DFT results

Within a mean-field microkinetic model on r²SCAN+rVV10//rev-vdW-DF2 (worse than guessing on published processes), thermal ALD, film: NbSi2, starting surface: NbSi2(10-12), Si-terminated, pulse sequence: NbF5, SiCl4, H2 (doses: 10 Pa for 2 s then 100 Pa for 10 s then 100 Pa for 10 s, with 5 s purges) (remark: this model missed its lab check; saturation is unsure, as dense layers rebuild the surface; no growth of NbSi2; that may be false, as this functional puts deposition too far uphill) is found to have a net number of Nb atoms deposited per unit area per cycle at 100 °C of 0.00 atoms/nm² and a net number of Si atoms deposited per unit area per cycle at 100 °C of 0.00 atoms/nm².